{"formula": "defect complex of W_Zn and H near the interface of amorphous HfO2 on amorphous InGaZn4O7", "case": "at a depth of 0.3 Å in amorphous HfO2 from interface 1", "xc": "HSE06 hybrid DFT", "remark": "one site in one model; one charge is only metastable; the passivant doesn't stay bonded at the defect; includes a wider rearrangement of the stack; this method missed its lab check", "+4/+3 trap level above the valence band edge of amorphous InGaZn4O7 [eV]": 3.67}
{"formula": "substitutional nitrogen (N_O) near the interface in an amorphous Al2O3-on-InGaZn4O7 stack, both layers amorphous", "case": "4-coordinated site (all Zn) in amorphous InGaZn4O7, 2.2 Å away from interface 1", "xc": "HISS", "remark": "one site in one model; a metastable level in HSE06; the same calculation in HSE06 missed its lab check", "+1/0 trap level above the valence band edge of amorphous InGaZn4O7 [eV]": 1.14}